Computed values

With HSE06, we obtain for rhombohedral Co2Pb5 (R-3m) a DOS near EF (about ±0.2 eV) of 0.401 states/eV per atom. With r2SCAN, we obtain for orthorhombic SrPbGeSe4 (Ama2) (shear strain of +2.4% between the [100] and [010] directions) a median of the optical transition energies of 4.623 eV, an energy relative to the unstrained structure of 0.563 meV atom⁻¹ and a tangential stress of 0.261 GPa. With EAM (force field), we obtain for tetragonal Fe4Ni3 (I4/mmm) (remark: doubtful: it relaxed to a cell whose proportions differ from the given one's by over 8%) a V/N of 10.7 Å3/atom. With r2SCAN, we obtain for trigonal InBPSb (P3m1) a formation energy from the elements of 0.06 eV per atom. Calculations on orthorhombic YCoIr4 (Cmmm) (at a pressure of 5 GPa) with r2SCAN yield a V/N of 16.0 Å3/atom. With PET-OMat-S (machine-learned potential), we obtain for orthorhombic CeRu2CP (Cmcm) (ε_biax = +1.5% in the (001) plane) a V/N of 15.4 Å3/atom. With r2SCAN, we obtain for SrTiH4 (R-3m) (at 2 GPa) a min. optical phonon freq. at Γ (imag. as negative) of 130.7 cm-1. With PBEsol, we obtain for tetragonal Nb4Fe5Ge (P4/mmm) a formation energy from the elements of -0.12 eV per atom. Calculations on hexagonal YRu3AlSn (P63/mmc) (ε_biax = +3.6% in the (0001) plane) with v2-sregTM yield a DOS near EF (about ±0.4 eV) of 1.117 states/eV per atom. With HSE06+D3(BJ), we obtain for monoclinic HfZr2STe5 (Cm) (ε_biax = +1% in the (001) plane) a theoretical bandgap energy of 0.00 eV. Calculations on tetragonal AgAuIn2Te4 (I-4) with TASK yield a theoretical bandgap energy of 0.45 eV. With MS1, we obtain for orthorhombic RuIrO4 (Pmn21) (ε_biax = -1.2% in the (001) plane) an energy relative to the unstrained structure of 3.417 meV atom⁻¹ and a ⟨σ∥⟩ (tension positive) of -4.110 GPa. Calculations on monoclinic Al3GaBP5 (Cm) (uniaxial strain ε = -2% along [001]) with LDA yield a theoretical bandgap energy of 0.82 eV. Calculations on monoclinic Zr3Nb2C4 (C2/m) with PET-MAD-S 1.6 (machine-learned potential) yield a bulk modulus B of 193 GPa. With PBEsol, we obtain for monoclinic Sr2CaCoS6 (P21/c) (AFM, alternating (001) planes) a magnetic moment per atom of 0.00 μB/atom. Calculations on Co3Cu3Sn2 (Pm) with BEEF-vdW yield a DOS near EF (about ±0.2 eV) of 0.671 states/eV per atom, a spin polarization ratio near the Fermi energy of -9.70 % and a largest single-site spin moment (m_max) of 0.598 μ_B. With PBEsol, we obtain for tetragonal KNaMnH6 (P42/mmc) an average electron effective mass of 1.58 m0. With HISS, we obtain for hexagonal W3GaC2 (P63/mmc) a V/N of 12.1 Å3/atom. With r2SCAN, we obtain for orthorhombic ordered NiGe1.5Si0.5 (Aem2) (at a pressure of 3 GPa) a V/N of 14.0 Å3/atom. With SevenNet-0 (machine-learned potential), we obtain for tetragonal NbNiSi (P4/nmm) a Debye temperature (elastic) of 342.1 K. With GW (G₀W₀@r2SCAN), we obtain for orthorhombic AlNbO4 (P21212) (ε_biax = +1% in the (100) plane) a theoretical bandgap energy of 3.84 eV. With PET-OMAD-S (machine-learned potential), we obtain for hexagonal K2Au (P6/mmm) an elastic stiffness coefficient c44 of 8.10 GPa and a Poisson's ratio (Hill) of 0.319. Calculations on monoclinic AgTaO3 (C2/m) with r2SCAN (remark: doubtful: two programs disagree under PBEsol) yield a 193 nm extinction coefficient of 1.191. Calculations on delafossite PtCoO2 with r2SCAN yield a DOS near EF (about ±0.2 eV) of 0.127 states/eV per atom. Calculations on tetragonal MoNi4 (I4/m) with optB86b-vdW yield a formation energy from the elements of -0.10 eV per atom. With r2SCAN, we obtain for tetragonal Pb2SnZnTe4 (P4/mmm) a lattice parameter a of 4.508 Å, a unit-cell parameter c of 12.54 Å, a D_calc of 7.228 g/cm³, an average nearest-neighbor distance of 3.018 Å, a distance from lead to the closest atom in its first coordination shell of 3.052 Å and a longest Pb–neighbour distance in the first coordination sphere of 3.216 Å. Calculations on rhombohedral ZnLa2MnO6 (R-3) with HSE06 yield a theoretical bandgap energy of 3.38 eV. Calculations on tetragonal BaCoO2H (P4/mmm) with r2SCAN (remark: doubtful) yield a formation energy from the elements of -1.54 eV per atom. With PBEsol+DMFT, we obtain for trigonal CoPt2Cu2 (P-3m1) (uniaxial strain ε = +2.4% along [0001]) a theoretical bandgap energy of 0.00 eV. Calculations on B7N3As2Sb2 (R3m) with PBEsol yield a DOS near EF (about ±0.4 eV) of 0.141 states/eV per atom. With r2SCAN+D3(BJ), we obtain for rhombohedral AsGaSe2Te (R3m) (at a pressure of 8 GPa) a DOS near EF (about ±0.2 eV) of 0.232 states/eV per atom. Calculations on La2PdAs2 (P63/mmc) with r2SCAN+SOC yield a theoretical bandgap energy of 0.00 eV.